{"compound": "MgO", "space_group": "Fm-3m", "system": "interstitial Fe", "method": "HSE06", "remark": "a lower state may be missing; this method missed its lab check", "upper limit of the stable charge-state range [e]": 3, "lowest stable charge state [e]": 0.00}
{"compound": "bare W(110)", "system": "reaction [C2H3O2]* + AlMe2(OiPr) → Me* + [C2H3O2]AlMe(OiPr)* (AlMe2(OiPr) = isopropoxodimethylaluminium) at a full inhibitor layer of acetic acid (bound by AcOH → C2H3O2* + ½ H2; 7.4 per nm²), 1.48 nm² cell", "method": "r²SCAN+rVV10", "remark": "not checked against measurements; a higher saddle may lie on the way; from a constrained structure, not a true saddle", "ΔE‡ relative to the separated reactants [eV]": 0.39, "Ea from the adsorbed state [eV]": 1.90}